## Ir$_3$Te$_4$ (R$\bar{3}$m), +1.6% equibiaxial strain in (11$\bar{2}$0)
PET-OMat-S (machine-learned potential) results
volume: 24.4 Å³ per atom

## AlZn$_4$Pd$_5$ (P4/mmm)
DFT-PBEsol results
volume: 13.8 Å³ per atom